DFT results

clean Al(111) + 10.9 Cl/nm², recoil ejection of AlCl from the surface, kick along the outward normal to the group fragment of 1 Al and 1 Cl as a whole with ligands that it shared with its neighbours, which has 7 Al-Al and 1 Cl-Al bonds to the surface and whose Al lies 5.66 Å below the highest atom, 0.83 nm² cell at 0 K, one trajectory after a recoil of 3.125 eV by r²SCAN molecular dynamics -> force pulling the fragment of 1 Al and 1 Cl back (at 192.46 fs) 0.34 eV/Å, force pulling the fragment of 1 Al and 1 Cl back (at 254.79 fs) -0.03 eV/Å, force pulling the fragment of 1 Al and 1 Cl back (at 317.13 fs) -0.14 eV/Å, force pulling the fragment of 1 Al and 1 Cl back (at 367.77 fs) -0.03 eV/Å, force pulling the fragment of 1 Al and 1 Cl back (at 418.42 fs) 0.02 eV/Å, force pulling the fragment of 1 Al and 1 Cl back (at 472.96 fs) -0.01 eV/Å